DFT results

Q: What does r²SCAN give for chalcopyrite BeSnAs$_{2}$?
A: The crystal density is 5.18 g/cc, the decomposition energy ΔE$_{d}$ (compound minus competing phases) is -73 meV atom⁻¹ and the energy of cohesion is 3.45 eV per atom.

Task: estimate the r²SCAN result for LiSrBiMoO6 (Pna21).
Answer: crystal density 5.01 g/cc, decomposition energy ΔE$_{d}$ (compound minus competing phases) 51 meV atom⁻¹ and energy of cohesion 5.09 eV per atom

Task: estimate the r²SCAN result for Sr$_{2}$Si$_{5}$N$_{8}$ (No. 31).
Answer: crystal density 3.91 g/cc, decomposition energy ΔE$_{d}$ (compound minus competing phases) -48 meV atom⁻¹ and energy of cohesion 5.73 eV per atom

Q: What does r²SCAN give for Co$_{2}$Pt$_{3}$Cd (No. 123)?
A: The crystal density is 15.53 g/cc, the decomposition energy ΔE$_{d}$ (compound minus competing phases) is 42 meV atom⁻¹, the energy of cohesion is 4.78 eV per atom and the N(E$_{F}$) is 0.65 per eV per atom.

Q: What does r²SCAN give for HgZn$_{3}$S$_{4}$ (No. 31)?
A: The crystal density is 5.19 g/cc, the decomposition energy ΔE$_{d}$ (compound minus competing phases) is 16 meV atom⁻¹ and the energy of cohesion is 2.87 eV per atom.

Task: estimate the r2SCAN+U result for AlTi15O32 (Cm).
Answer: crystal density 3.82 g/cc and decomposition energy ΔE$_{d}$ (compound minus competing phases) 29 meV atom⁻¹

Q: What does r²SCAN give for Y2ThIr9 (R-3m)?
A: The crystal density is 16.68 g/cc, the decomposition energy ΔE$_{d}$ (compound minus competing phases) is -14 meV atom⁻¹, the energy of cohesion is 7.22 eV per atom and the N(E$_{F}$) is 0.93 per eV per atom.

Q: What does r2SCAN+rVV10 give for monoclinic Mg2RuCl6 (C2/m)?
A: The crystal density is 3.17 g/cc, the decomposition energy ΔE$_{d}$ (compound minus competing phases) is 41 meV atom⁻¹ and the energy of cohesion is 3.69 eV per atom.

Task: estimate the r²SCAN result for MnFeAu$_{2}$ (No. 139).
Answer: crystal density 13.22 g/cc, decomposition energy ΔE$_{d}$ (compound minus competing phases) 149 meV atom⁻¹, energy of cohesion 3.74 eV per atom and N(E$_{F}$) 0.44 per eV per atom

Q: What does r2SCAN+rVV10 give for Y$_{3}$AlC$_{3}$ (No. 176)?
A: The crystal density is 4.60 g/cc, the decomposition energy ΔE$_{d}$ (compound minus competing phases) is 86 meV atom⁻¹ and the energy of cohesion is 6.15 eV per atom.

In experiments on In2Se3 (phase not stated), the density is 5.67 g/cm³ (300 K) and the cohesive energy is 3.05 eV per atom (heats of formation).
Q: What does r2SCAN+rVV10 give for In$_{2}$Se$_{3}$ (No. 157) (no spin)?
A: The crystal density is 5.76 g/cc and the energy of cohesion is 3.31 eV per atom.

Q: What does r2SCAN+rVV10 give for Cd$_{2}$GeTe$_{4}$ (No. 82)?
A: The crystal density is 5.84 g/cc, the decomposition energy ΔE$_{d}$ (compound minus competing phases) is 5 meV atom⁻¹ and the energy of cohesion is 2.70 eV per atom.